With DFT-r2SCAN, we obtain for a Ga atom (neighbours O at 1.79, 1.83, 1.91 and 1.91 Å; nearest metal Ga at 2.99 Å; 2.95 Å from the defect) at interstitial H (charge 0; as H on metal; nearest metals Zn at 1.9 Å, Ga at 2.2 Å, Ga at 2.8 Å, Ga at 2.9 Å and Ga at 3.0 Å) in a-GaZnO (Ga:Zn = 5:1) (remark: a learned potential made the glass; this method's Ga and In couplings were 30 to 70% too small in two measured radicals; the isotropic part lacks core polarization; this form is never the stable one in HSE06) an isotropic average Tr(A)/3 of the ⁶⁹Ga hyperfine tensor of -17.2 MHz, a gallium-69 principal hyperfine value of least magnitude of -16.5 MHz, a principal ⁶⁹Ga hyperfine coupling constant of intermediate magnitude of -17.3 MHz and a principal ⁶⁹Ga hyperfine coupling constant of largest magnitude of -17.7 MHz.